HSE06-D3(BJ)//r2SCAN+rVV10 run on α-AlF3(01-12) at its sixfold site, ligand transfer F* + BCl3 → Cl* + BFCl2, which hands Cl to a top Al atom (originally bonded to 6 F), 1.92 nm² cell (remark: r2SCAN+rVV10 missed its lab check on barriers; a lower path may exist; a more strongly bound state lies off this path) finished: max_(i<j) (Ej − Ei) along the reaction path, including desorption = 0.81 eV
ωB97M-V//r2SCAN+rVV10 run on surface-fluorinated α-Al2O3(0001), 15.3 F nm⁻², ligand transfer F* + AlCl2(CH3) → Cl* + AlFCl(CH3), which hands Cl to a top Al atom (originally bonded to 3 O and 3 F), in-plane supercell area: 1.37 nm2 (remark: r2SCAN+rVV10 missed its lab check on barriers; a surface atom is also pulled from its site; the product has a lower form) finished: max_(i<j) (Ej − Ei) along the reaction path, including desorption = 2.93 eV
RPBE on rescaled rev-vdW-DF2 geometries run on inward migration of N at the ZrSi2(021) surface with Si termination, axes c < a < b, the most weakly bound atom of an adsorbed layer of 4.9 N atoms/nm² (3 per cell), with the others left on the surface, from its most stable site up to 2.58 Å deep to that 2.58 to 5.16 Å deep (remark: not checked against measurements; a lower route may have been missed) finished: overall energy barrier without zero-point correction = 2.34 eV
HSE06-D3(BJ)//r2SCAN+rVV10 with a ωB97M-V cluster correction run on (2×1)-reconstructed Ge(100) surface with each dimer atom capped by a single H, etch step (*Ge)2(*GeH)Ge• + CF3I(g) → (*Ge)2(*GeH)GeI + CF3(g) (the dangling bond taking I from CF3I), lateral cell size: 1.28 nm² (remark: r2SCAN+rVV10 missed its lab check on barriers; no saddle was found; semilocal DFT tends to lower or remove radicals' barriers; the barrier from the intact adsorbed state is unknown) finished: ΔE_overall (maximum of later-state minus earlier-state energy, incl. desorption) = 0.10 eV
rev-vdW-DF2 run on inward diffusion of H at the ferromagnetic Ni(111) surface, the most weakly bound atom of an adsorbed layer of 14.7 H atoms/nm² (7 per cell), with the others left on the surface, from its most stable site on the surface to that up to 2.15 Å deep (remark: not checked against measurements; the saddle leads to a state with another adatom moved) finished: overall energy barrier without zero-point correction = 0.72 eV, ZPE(TS) − ZPE(IS) = 0.01 eV, attempt frequency at 300 °C = 9.7e+12 s⁻¹
BEEF-vdW on rescaled rev-vdW-DF2 geometries run on outward diffusion of B at the Cu(110) surface, 1.8 B atoms/nm², from its most stable site 2.15 to 4.3 Å deep to that up to 2.15 Å deep (remark: not checked against measurements) finished: overall energy barrier without zero-point correction = 0.44 eV
rev-vdW-DF2 run on outward diffusion of F at the Al-terminated NiAl(100) surface, 1.5 F atoms/nm², from its most stable site up to 2.15 Å deep to that on the surface (remark: not checked against measurements) finished: overall energy barrier without zero-point correction = 0.55 eV, ZPE(TS) − ZPE(IS) = -0.02 eV, attempt frequency at 300 °C = 5.7e+12 s⁻¹